Computed values

At the PET-OMat-S (machine-learned potential) level, TiFeB<sub>2</sub> (space group Pmn2<sub>1</sub>) (remark: not the ground state) shows a volume of 9.2 Å³/atom.